DFT results

crystal, space group, functional, result
In4Se3S3, #109, HSE, computed least direct gap 1.64 eV
Cs2CuSbSe4, #82, HSE, magnetic moment 0.00 μB/atom